* F_O in low-density a-InGaZnO$_{4}$ (5.24 g/cm³), Fermi level at the conduction band minimum, against ½F2 and ½O2: HSE06 (remark: a learned potential made the glass; not checked against measurements) std. dev. of formation energy over sites, q = +1 0.28 eV